Computed values

compound & symmetry & case & method & magnetic moment of In in the lowest-energy state [μB] & relaxation volume in the lowest-energy state [Å3] & closest In-Si contact in the lowest-energy structure [Å] & closest In-Ti contact in the lowest-energy structure [Å] \\
\hline
Ti5Si3 & P63/mcm & In migration by the vacancy mechanism, on Ti's site, paired with a vacancy of Ti & r²SCAN & 0 & -1.1 & 2.66 & 3.04 \\